Computed values

Zr2ON2 (space group P1) by r²SCAN → Raman shift Δν̃ of the most intense peak 472 cm^-1, % of total integrated Raman intensity in the dominant peak 5, Raman efficiency dS/dΩ of the most intense line 130 ×10⁻⁹ per cm per sr, combined scattering efficiency of all Raman-active modes 2900 ×10⁻⁹ per cm per sr, Tr(ε∞)/3 7.04
YBiO3 (space group R3c, rhombohedral) by r²SCAN → Raman shift Δν̃ of the most intense peak 156 cm^-1, % of total integrated Raman intensity in the dominant peak 24, Raman efficiency dS/dΩ of the most intense line 940 ×10⁻⁹ per cm per sr, combined scattering efficiency of all Raman-active modes 3800 ×10⁻⁹ per cm per sr, Tr(ε∞)/3 4.87
YAg3P2S8 (space group C2/c, monoclinic) by r²SCAN → Raman shift Δν̃ of the most intense peak 413 cm^-1, % of total integrated Raman intensity in the dominant peak 35, Raman efficiency dS/dΩ of the most intense line 1300 ×10⁻⁹ per cm per sr, combined scattering efficiency of all Raman-active modes 3700 ×10⁻⁹ per cm per sr, Tr(ε∞)/3 5.65
ScGaMoO6 (space group P42nm, tetragonal) by r²SCAN → Raman shift Δν̃ of the most intense peak 820 cm^-1, % of total integrated Raman intensity in the dominant peak 38, Raman efficiency dS/dΩ of the most intense line 950 ×10⁻⁹ per cm per sr, combined scattering efficiency of all Raman-active modes 2500 ×10⁻⁹ per cm per sr, Tr(ε∞)/3 5.68
Y3ScO6 (space group R-3) by r²SCAN → Raman shift Δν̃ of the most intense peak 340 cm^-1, % of total integrated Raman intensity in the dominant peak 22, Raman efficiency dS/dΩ of the most intense line 64 ×10⁻⁹ per cm per sr, combined scattering efficiency of all Raman-active modes 290 ×10⁻⁹ per cm per sr, Tr(ε∞)/3 3.86
corundum-type In2O3 by r²SCAN → Raman shift Δν̃ of the most intense peak 163 cm^-1, % of total integrated Raman intensity in the dominant peak 45, Raman efficiency dS/dΩ of the most intense line 70 ×10⁻⁹ per cm per sr, combined scattering efficiency of all Raman-active modes 160 ×10⁻⁹ per cm per sr, Tr(ε∞)/3 4.47; vs measured: In2O3 (bixbyite, Ia-3): electronic permittivity 4.6
α-Hf2O(PO4)2 by r²SCAN → Raman shift Δν̃ of the most intense peak 1031 cm^-1, % of total integrated Raman intensity in the dominant peak 11, Raman efficiency dS/dΩ of the most intense line 35 ×10⁻⁹ per cm per sr, combined scattering efficiency of all Raman-active modes 300 ×10⁻⁹ per cm per sr, Tr(ε∞)/3 3.12
CaLaNS (space group R3m, rhombohedral) by r²SCAN → Raman shift Δν̃ of the most intense peak 256 cm^-1, % of total integrated Raman intensity in the dominant peak 31, Raman efficiency dS/dΩ of the most intense line 220 ×10⁻⁹ per cm per sr, combined scattering efficiency of all Raman-active modes 730 ×10⁻⁹ per cm per sr, Tr(ε∞)/3 6.18
P4ON6 (space group Pnnm, orthorhombic) by r²SCAN → Raman shift Δν̃ of the most intense peak 555 cm^-1, % of total integrated Raman intensity in the dominant peak 31, Raman efficiency dS/dΩ of the most intense line 88 ×10⁻⁹ per cm per sr, combined scattering efficiency of all Raman-active modes 280 ×10⁻⁹ per cm per sr, Tr(ε∞)/3 3.38
SrLa2ZrO6 (space group R3, rhombohedral) by r²SCAN → Raman shift Δν̃ of the most intense peak 226 cm^-1, % of total integrated Raman intensity in the dominant peak 27, Raman efficiency dS/dΩ of the most intense line 150 ×10⁻⁹ per cm per sr, combined scattering efficiency of all Raman-active modes 550 ×10⁻⁹ per cm per sr, Tr(ε∞)/3 4.08
Lu15ScO24 (space group C2) by r²SCAN → Raman shift Δν̃ of the most intense peak 392 cm^-1, % of total integrated Raman intensity in the dominant peak 20, Raman efficiency dS/dΩ of the most intense line 34 ×10⁻⁹ per cm per sr, combined scattering efficiency of all Raman-active modes 170 ×10⁻⁹ per cm per sr, Tr(ε∞)/3 3.90
MgZrIrIn (space group F-43m) by r²SCAN → Raman shift Δν̃ of the most intense peak 174 cm^-1, % of total integrated Raman intensity in the dominant peak 71, Raman efficiency dS/dΩ of the most intense line 6600 ×10⁻⁹ per cm per sr, combined scattering efficiency of all Raman-active modes 9400 ×10⁻⁹ per cm per sr, Tr(ε∞)/3 18.60